Formula  Space group  Functional  Result  experiment
ReAuSr2O6  P21/c, no. 14  DFT-HSE06  calculated direct gap Eg^dir 3.16 eV; calculated band gap in the presence of spin-orbit coupling 2.95 eV  -
FrCsS  Pnma  DFT-HSE06  calculated direct gap Eg^dir 2.86 eV; calculated band gap in the presence of spin-orbit coupling 2.69 eV  -
Al4Sr2PoTe7  C2, no. 5  DFT-HSE06  calculated direct gap Eg^dir 2.05 eV  -
Cu2KPS4  Pmn21, no. 31  DFT-HSE06  calculated direct gap Eg^dir 2.66 eV  -
Zn2NH2F3  Cmcm, no. 63  DFT-HSE06  calculated direct gap Eg^dir 5.13 eV  -
Rb2Cu3O4  C2/m  r2SCAN+U  calculated direct gap Eg^dir 0.68 eV  -
Mo6HfTl8O24  C2/m, no. 12  DFT-HSE06  calculated direct gap Eg^dir 4.42 eV; calculated band gap in the presence of spin-orbit coupling 4.26 eV  -
Al2BaSi2O8  P21/c, no. 14  DFT-HSE06  calculated direct gap Eg^dir 6.71 eV  -
Cs2ZrO3  Cmcm  DFT-HSE06  calculated direct gap Eg^dir 5.42 eV; volumetric mass density 5.13 g/cm^3; signed distance to the hull of all other phases (positive above) -57 meV/atom  density = 5.2 g/cm³ (orthorhombic, theoretical (X-ray) density)
Y2Se3  Fddd  HSE06+D3  calculated direct gap Eg^dir 1.93 eV; volumetric mass density 5.04 g/cm^3  density = 5.13 g/cm³
Mo3VCuS8  R3m, no. 160  DFT-HSE06  calculated direct gap Eg^dir 0.45 eV  -
TaTlF6  P2/c, no. 13  r2SCANh  calculated direct gap Eg^dir 6.29 eV; volumetric mass density 6.13 g/cm^3; signed distance to the hull of all other phases (positive above) -47 meV/atom  -